theta-alumina, Mg-Mg pair (Mg_Al–Mg_Al), charge 0, spin 1, on the Al site with 6 O at a mean 1.93 Å and the Al site with 6 O at a mean 1.93 Å, about Ci symmetry, nucleus: O with 3 Al at 1.76 to 1.89 Å, 2.95 Å from the atom with the most spin, mean of 2 alike
functional: DD-PBE0 on HSE06 geometries
¹⁷O Fermi contact term: -2.38 MHz
¹⁷O dipolar hyperfine coupling T (A∥ = a_iso + 2T): -2.02 MHz
¹⁷O quadrupolar coupling constant C_Q: 2.73 MHz
Voronoi spin population of the atom: 0.020 electrons